DFT-r2SCAN run on WNi4Os3 in P-6m2 finished: elastic shear modulus = 120 GPa, modulus of elasticity = 318 GPa
DFT-r2SCAN run on ScFeInAl₄ in P4/mmm finished: elastic shear modulus = 67 GPa, modulus of elasticity = 161 GPa
DFT-r2SCAN run on Lu₂ZrS₄ in Cmmm finished: elastic shear modulus = 51 GPa, modulus of elasticity = 127 GPa
DFT-r2SCAN run on CaNiAs in P6₃/mmc finished: elastic shear modulus = 41 GPa, modulus of elasticity = 106 GPa
DFT-r2SCAN run on NaReO₃ in P1̄ finished: elastic shear modulus = 33 GPa, modulus of elasticity = 88 GPa
DFT-PBE run on Ni₃Pt₅Al₈ in Pm3̄m finished: elastic shear modulus = 40 GPa, modulus of elasticity = 111 GPa
r2SCAN+rVV10 run on FrCuNpTe₃ in P2₁/m finished: elastic shear modulus = 11 GPa, modulus of elasticity = 29 GPa
DFT-r2SCAN run on Ta₂CN in R3̄m finished: elastic shear modulus = 177 GPa, modulus of elasticity = 449 GPa
DFT-r2SCAN run on Li₂AuBi in F4̄3m finished: elastic shear modulus = 14 GPa, modulus of elasticity = 39 GPa
DFT-r2SCAN run on TaCrP in P6̄2m finished: elastic shear modulus = 125.9 GPa, modulus of elasticity = 316 GPa
DFT-r2SCAN run on ZrNi₂Be₂Si in P6̄2m finished: elastic shear modulus = 81 GPa, modulus of elasticity = 209 GPa
r2SCAN+rVV10 run on Cd₃ZnSe₄ in I4̄2m finished: elastic shear modulus = 17 GPa, modulus of elasticity = 47 GPa
DFT-r2SCAN run on NaPtZn₂ in Fm3̄m finished: elastic shear modulus = 30 GPa, modulus of elasticity = 81 GPa
DFT-r2SCAN run on Ag3BiS3 in R3c finished: elastic shear modulus = 10 GPa, modulus of elasticity = 27 GPa
DFT-r2SCAN run on RaSi₇P₁₀ in P1, NSP calculation finished: elastic shear modulus = 42.2 GPa, modulus of elasticity = 103 GPa
DFT-r2SCAN run on KLu(SO4)2 in R-3 finished: elastic shear modulus = 19.4 GPa, modulus of elasticity = 44 GPa